First-principles data

* NaTl2InCl4 (space group P2/m): r2SCAN+rVV10 shifted to the HSE06 gap calculated absorption edge offset above E$_g$ 0.16 eV, direct absorption onset at α = 10 μm⁻¹ 3.33 eV, absorption coefficient at 589 nm from direct transitions 0.21 per μm, theoretical maximum power conversion efficiency of a 0.5 μm thick solar cell from direct absorption 17.3 %
* AlMnLa$_3$Se$_7$ (space group P6$_3$): r2SCAN+rVV10 average Bader charge of La 1.87 e, average Bader charge of Mn 1.11 e, average Bader charge of Al 2.24 e, average Bader charge of Se -1.28 e
* Ni$_2$Sr$_3$Sb$_4$ (space group C2/m): r2SCAN+rVV10 11 component of the elastic stiffness tensor in Voigt notation 73.3 GPa, 12 component of the elastic stiffness tensor in Voigt notation 38.8 GPa, 13 component of the elastic stiffness tensor in Voigt notation 32.0 GPa, 22 component of the elastic stiffness tensor in Voigt notation 123 GPa, 23 component of the elastic stiffness tensor in Voigt notation 43.6 GPa, 33 component of the elastic stiffness tensor in Voigt notation 79.8 GPa
* SnMgK$_2$S$_4$ (space group I$\bar{4}$): r2SCAN+rVV10 electron DOS effective mass 0.45 m0, electron effective density of states (Nc) at 300 K 7.5e+18 cm^-3, gap to the next-higher conduction band 1.74 eV, hole effective mass 1.2 m0, m$_{dh}$* 1.2 m0, hole effective density of states (Nv) at 300 K 3.4e+19 cm^-3
* Zn$_4$Au$_8$Ca (space group I4/mmm): DFT (r2SCAN) CIE 1976 lightness 91, redness (a*) -1, CIE b* 4, colour coordinate C* (CIELAB) 4
* Y$_3$CSb (space group P4/mbm): DFT (r2SCAN) real permittivity ε′ at 633 nm 1.0, optical dielectric constant (imaginary part, 633 nm) 9.0
* TcPaFeO$_6$ (space group P$\bar{3}$1c): r2SCAN+U conduction-band effective mass parallel to the ab plane 1.8 m0, electron effective mass along [001] 4.3 m0
* Ga$_{16}$Co$_3$Y$_4$ (space group P4/mmm): DFT (r2SCAN) bare Drude plasma energy 2.72 eV, smallest eigenvalue of the unscreened plasma frequency tensor 1.52 eV, ħω of the lowest plasmon 14.80 eV, solar absorptance at zero transmittance 41 %, visible transmittance T$_{vis}$ at a film thickness of 10 nm 14 %, hyperbolic spectral bandwidth Δ(ħω) 0.00 eV